monoclinic TaCo2B2 (space group C2/m) was studied in r2SCAN meta-GGA, where its shear modulus equals 158 GPa and its Young's modulus equals 394 GPa.
Sc2Hf3N4 (space group Immm) was studied in r2SCAN meta-GGA, where its weighted surface energy of the Wulff shape equals 1.608 J/m², its percentage of total facet area from the dominant form in the equilibrium morphology equals 66 %, its degree of flatness of the equilibrium particle shape equals 1.01, its Wulff shape elongation equals 1.03, its equilibrium morphology sphericity equals 0.82 and its nanoparticle formation energy (size 5 nm) equals -1.650 eV per atom.
Within the RPA on parting layers (on PBEsol's orbitals, with r2SCAN+D4's spacing and relaxation), tetradymite-type Bi2Te2Se is found to have an E_exf (RPA) of 17.9 meV/Å^2.
Within G0W0 with spin-orbit coupling, Pb9As4S15 (space group R3m) is found to have a calculated Eg of 2.04 eV. Experiment gives Pb9As4S15 (R3m) a band gap of 1.6 eV (gratonite).
Within r2SCAN meta-GGA, a (0001) slab of trigonal RbK2TbV2O8 (space group P-3m1) (remark: 4f levels left out) is found to have an ionization potential of 6.18 eV.
tetragonal GaTi8N4 (space group I4/m) was studied in DFT-LDA, where its shear modulus equals 77 GPa and its Young's modulus equals 203 GPa.
Within r2SCAN meta-GGA, perovskite barium uranate(IV) (space group Pnma) is found to have an enthalpy of formation of -3.41 eV per atom. Experimentally, BaUO3 (phase not stated) has a formation enthalpy of -1690 kJ/mol, or -3.503 eV/atom (298.15 K, adopted value, derived from oxygen-rich BaUO3+x samples, solution calorimetry).
Within PET-MAD, on structures that it relaxed and DFT didn't, a (100) slab of cubic MgCu4In (space group F-43m) (remark: on (100), next to Cu and Mg) is found to have a machine-learned force field (MLFF) energy of side-by-side H2O dissociation products at MLFF-optimized geometries of -1.57 eV.